According to PBEsol, W_Nb in NbTaLi2O6 in R3 (1 out of 4) (remark: doubtful) has a net spin moment of the cell of 0.332 μB and a largest spin moment on one atom of 0.164 μB.
According to HSE06+D3(BJ)-ATM, Lu_Y^{0} (site 1 of 2) in Lu2Y2La2O9 in P3m1 (45 atoms per supercell) has a calculated widest gap near the Fermi level of 5.103 eV and a calculated gap between filled and empty levels of 5.103 eV.
At the PBEsol level, a neutral Al vacancy in cubic Cs3AlF6 in Fm-3m (40-atom cell) shows a net spin moment of the cell of 3 μB and a largest spin moment on one atom of 0.374 μB.
According to PBEsol, a (010)-oriented Nb4As3P surface in Cm (8.5 Å slab) has a surface energy of 2.7 J/m².
At the PBEsol+D3(BJ) level, a (001)-oriented Zn2Mg3O5 surface in Immm (15.0 Å slab) shows an electron affinity of 3.0 eV.
At the EAM (force field) level, Pd5Fe in Cm shows a bulk modulus of 191 GPa.
According to PET-MAD-S 1.6 (machine-learned potential), W3MoSi8 in Cmmm has a bulk modulus of 200 GPa.
According to PBEsol, Mo_V in VZr3C4 in Pm-3m (1 out of 4) has a substitution energy of 0.1 eV.
According to HSE06, Pb substituting for In in InGaSe2 in P-6m2 (1 in 8) has a calculated widest gap near the Fermi level of 0.225 eV and a calculated gap between filled and empty levels of 0.000 eV.
According to r2SCAN, Al_Ge (site 1 of 3) in Ge3Si3N8 in Cc (1 out of 6) (remark: doubtful: it includes the strain energy of another functional's geometry) has a substitution energy of -1.2 eV.
According to PBE, a (010)-oriented NbTaAsP surface in Imm2 (6.8 Å slab) (remark: doubtful: it includes the strain energy of another functional's geometry) has a surface energy of 2.4 J/m².
According to PBE+D3, P_i^{0} in AgP2 in P2_1/c (24 atoms per supercell) (remark: doubtful) has a calculated widest gap near the Fermi level of 0.322 eV.
According to PBEsol, Cu_Ni in NiMnF4 in Cmmm (1 out of 4) has a substitution energy of 0.3 eV.
At the PBE+D3(BJ) level, a 2D form of MoWTe4 in Pmn2_1 (1-layer) shows a mean distance to the nearest neighbour of 2.740 Å, a height between the outermost atoms of 4.170 Å, a lattice constant a of 3.437 Å and a lattice constant b of 6.282 Å.
According to PBEsol, a neutral Te-on-S antisite in Pb5S4Te in I4/m (30-atom cell) has a calculated gap between filled and empty levels of 0.164 eV.
According to PBE, a neutral Ir vacancy in CuIr2S4 in I41/amd (28-atom cell) has a density of states within about 0.4 eV of the Fermi level of 0.582 states/eV per atom.